Simulation summary

We ran PBEsol on Sr2Li3AgAl2Se8 (P2, #3) and found that its mean Ag–neighbor distance (5 nearest neighbors) is 2.804 Å and its mean Li–neighbor distance (5 nearest neighbors) is 2.840 Å.